Computed values

NaLiGeTeO6 (R3)
functional: rSCAN
remark: doubtful: it includes the strain energy of another functional's geometry
enthalpy of mixing ΔH_mix from the R3 end members Na2GeTeO6 and Li2GeTeO6: 12.83 meV per atom